* Cr$_{2}$GeS$_{4}$ [#227]: DFT-r2SCAN Cr 3d partial density of states at the Fermi level per eV per Cr atom 0.48, Ge 4s partial density of states at the Fermi level per eV per Ge atom 0.21, Ge 4p partial density of states at the Fermi level per eV per Ge atom 0.21, S 3p partial density of states at the Fermi level per eV per S atom 0.22
* Pd$_{8}$Fe [#139]: DFT-r2SCAN Fe 3d partial density of states at the Fermi level per eV per Fe atom 0.31, Pd 4d partial density of states at the Fermi level per eV per Pd atom 0.72
* Sn$_{2}$Zn$_{2}$YbBa [#164]: DFT-r2SCAN Ba 5d partial density of states at the Fermi level per eV per Ba atom 0.21, Yb 5d partial density of states at the Fermi level per eV per Yb atom 0.29, Yb 4f partial density of states at the Fermi level per eV per Yb atom 0.70, Zn 3d partial density of states at the Fermi level per eV per Zn atom 0.006, Sn 5s partial density of states at the Fermi level per eV per Sn atom 0.011, Sn 5p partial density of states at the Fermi level per eV per Sn atom 0.23
* Sc3ZnAl2 [P4/mmm]: DFT-r2SCAN Sc 3d partial density of states at the Fermi level per eV per Sc atom 0.78, Zn 3d partial density of states at the Fermi level per eV per Zn atom 0.018, Al 3p partial density of states at the Fermi level per eV per Al atom 0.15
* B2 MgAg [Pm-3m]: DFT-r2SCAN Ag 4d partial density of states at the Fermi level per eV per Ag atom 0.025
* Ir$_{8}$W [#139]: DFT-r2SCAN W 5d partial density of states at the Fermi level per eV per W atom 0.25, Ir 5d partial density of states at the Fermi level per eV per Ir atom 0.67
* CaEu2AsCl3 [P4/mmm]: r²SCAN+rVV10 Ca 3d partial density of states at the Fermi level per eV per Ca atom 0.020, Eu 5d partial density of states at the Fermi level per eV per Eu atom 0.023, Eu 4f partial density of states at the Fermi level per eV per Eu atom 0.16, As 4s partial density of states at the Fermi level per eV per As atom 0.00, As 4p partial density of states at the Fermi level per eV per As atom 0.025, Cl 3p partial density of states at the Fermi level per eV per Cl atom 0.002
* ScIrCuSn [F-43m]: DFT-r2SCAN Sc 3d partial density of states at the Fermi level per eV per Sc atom 0.65, Ir 5d partial density of states at the Fermi level per eV per Ir atom 0.44, Cu 3d partial density of states at the Fermi level per eV per Cu atom 0.16, Sn 5s partial density of states at the Fermi level per eV per Sn atom 0.040, Sn 5p partial density of states at the Fermi level per eV per Sn atom 0.41